Computed values

Au [Fm-3m], free-standing (111) nanofilm (thickness 0.71 nm), thickness: 3 atomic layers, top-side adsorbate: ordered H at 6.8 atoms/nm², temperature: 300 K, transport direction: [10-1] | PBEsol + non-self-consistent spin-orbit coupling on rescaled r²SCAN geometries (remark: not checked against measurements) | ballistic conductance per unit width at E − E$_F$ = -0.2 eV: 6.36 G₀/nm | ballistic conductance per unit width at E − E$_F$ = -0.1 eV: 6.65 G₀/nm | ballistic conductance per unit width at E − E$_F$ = +0.1 eV: 6.27 G₀/nm | ballistic conductance per unit width at E − E$_F$ = +0.2 eV: 6.36 G₀/nm
amorphous multicomponent oxide with In, Ga and Zn cations in a mole ratio of 4:2:3, O atom (of those within 4 Å) whose 1s level changes most at an O vacancy holding two H (charge 0) | r²SCAN (remark: such values missed their lab check; a learned potential made the glass) | mean magnitude of the ¹⁷O quadrupolar coupling constant C_Q over 6 sites: 3.66 MHz | smallest absolute ¹⁷O quadrupole coupling constant C_Q among 6 sites: 1.60 MHz | greatest magnitude of C_Q = e²qQ/h for ¹⁷O among 6 sites: 5.58 MHz | ¹⁷O NQCC (C_Q) magnitude scatter (1σ, N = 6 sites): 1.85 MHz
half-monolayer (2×1) phase of O in triply coordinated sites on W(110), O atom (in OH; bonded to H, and to 3 W of the surface) of the adsorbed product of the step H2O → OH* + H* (H2O dissociates at a bond to H), θ = 0.88 nm⁻² | RPBE ΔSCF on r²SCAN+rVV10 geometries (remark: its lab check passed, but had no case like this; the product may have lower forms) | O 1s BE (vs. E$_F$, one-point calibration to experiment): 532.43 eV
reaction Ru(C2H5)Cp(CO)2* → RuCp(CO)2* + C2H5* on Ru(10-15) | harmonic transition-state theory on optB88-vdW//rev-vdW-DF2 (remark: the same calculation in rev-vdW-DF2 missed its lab check on barriers; an adsorbate's ring lies on the surface, and has nearly left its metal) | 300 °C reverse rate constant per site at unit coverages, log10(k/s⁻¹): -12.6
glassy In$_2$O$_3$, O atom (bonded to 3 In; to 4 In without the defect; 1.56 Å from the defect) at interstitial H (charge -1; as a hydroxyl; nearest metals In at 2.5 Å, In at 2.6 Å, In at 2.8 Å, In at 2.9 Å and In at 3.3 Å) | LAK on r²SCAN geometries (remark: such values missed their lab check; a learned potential made the glass; it may ionize in a larger cell; metals trap two of the electrons, and in HSE06 such forms are almost never as stable as charge +1) | ¹⁷O quadrupole coupling C_Q (eQV_zz/h): 1.99 MHz
C [Fd-3m], iridium on a lattice site, charge 0, spin 1/2, about C3v symmetry, nucleus: C with 4 C at 1.49 to 1.56 Å, 2.69 Å from the atom with the most spin, mean of 3 alike | DD-PBE0 on HSE06 geometries | ¹³C isotropic hyperfine parameter a$_{iso}$: 14.2 MHz | b(¹³C) (where A∥ = a + 2b): 1.68 MHz | spin-up minus spin-down electron count in the atom's Voronoi cell: 0.021 electrons
gas-phase reaction MoO2(acac)2 + Si(NH2)3 → MoO(acac)2 + Si(O)(NH2)3, second reactant: a molecular model of a K centre, which is a threefold Si with an unpaired electron; surface modeled: silicon nitride; acac: acetylacetonate | ωB97X-D3(BJ) (remark: the pair has a much lower bound form, so the molecule may stay on the site instead) | molar reaction entropy Δ$_r$S at T = 298 K and p = 1 bar: 3.5 J/(mol K) | change in zero-point energy on reaction: 1.0 kJ mol⁻¹
amorphous multicomponent oxide with In, Ga and Zn cations in a mole ratio of 2:1:3, In atom (bonded to 5 O; to 6 O without the defect; 2.36 Å from the defect) at an O vacancy holding one H (charge -1; as H on metal; the missing O was bonded to 2 In and 2 Zn; nearest metals Zn at 1.8 Å, Zn at 1.9 Å, In at 2.4 Å, In at 3.1 Å and Zn at 3.5 Å) | r²SCAN (remark: such values missed their lab check, which had only other elements; a learned potential made the glass; the structure isn't a minimum in HSE06; it may ionize in a larger cell; metals trap two of the electrons, and in HSE06 such forms are almost never as stable as charge +1; the sign means little, as η is near 1) | quadrupole coupling constant C_Q of ¹¹⁵In: 199 MHz | EFG asymmetry parameter η: 1
O vacancy capturing one H in amorphous In-W-O (In:W = 14:1), charge: 0, H–W bond: 1.74 Å, H–In bond: 2.37 Å, nearest O to H: 2.27 Å | r²SCAN (remark: a learned potential made the glass) | H Bader charge: -0.39 e
alpha-Al2O3 [R-3c], Hf on Al's site next to a vacancy of Al, in its lowest form at each charge | HSE06 (remark: not checked against measurements) | formation energy change ΔE$_{form}$ at the VBM for defect charge -2 and a -1.5% hydrostatic change in cell volume: 334 meV | formation energy change ΔE$_{form}$ at the VBM for defect charge -2 and a +1.5% hydrostatic change in cell volume: -340 meV | E$_{form}$(ε$_{biax}$ = -2%) − E$_{form}$(ε$_{biax}$ = 0), (001) plane, q = -2, E$_F$ = E$_V$: 277 meV | E$_{form}$(ε$_{biax}$ = +2%) − E$_{form}$(ε$_{biax}$ = 0), (001) plane, q = -2, E$_F$ = E$_V$: -830 meV | change in defect formation energy at -1% strain under uniaxial stress along [100] for charge state -2, most favorable orientation, Fermi level at the VBM: 1 meV | change in defect formation energy at +1% strain under uniaxial stress along [100] for charge state -2, most favorable orientation, Fermi level at the VBM: -172 meV
alpha-quartz SiO2 [P3221], Ga on Si's site next to Zr on Si's site, charge 0, spin 1/2, about C1 symmetry | DD-PBE0 on HSE06 geometries (remark: HSE06, which gave the structure, may spread the hole too far) | total spin population on the Ga atoms: -0.01 electrons | total spin population on the O atoms: 1.01 electrons | total spin population on the Si atoms: 0.00 electrons | total spin population on the Zr atoms: -0.01 electrons
NH$_2$ adsorbates on θ-CuAl$_2$(101) with Al/Cu termination, 1.41 nm² of surface per periodic cell | r²SCAN+rVV10//rev-vdW-DF2 (remark: not checked against measurements; the surface itself rearranges) | ΔE$_f$ per adsorbate at 2.8 nm^-2 vs. NH$_3$(g) and H$_2$(g), mean: -1.00 eV | ΔE$_f$ per adsorbate at 4.3 nm^-2 vs. NH$_3$(g) and H$_2$(g), mean: -0.98 eV | ΔE$_f$ per adsorbate at 5.7 nm^-2 vs. NH$_3$(g) and H$_2$(g), mean: -0.92 eV | ΔE$_f$ per adsorbate at 8.5 nm^-2 vs. NH$_3$(g) and H$_2$(g), mean: -0.78 eV | ΔE$_f$ per adsorbate at 9.9 nm^-2 vs. NH$_3$(g) and H$_2$(g), mean: -0.74 eV